trifluoroacetylacetone (enol) adsorbed on Si(100)-(2×1), with one Cl on each dimer atom, molecularly adsorbed at 0.85 per nm² by r2SCAN+rVV10 -> shortest nonbonded distance from adsorbate C to surface Cl 3.30 Å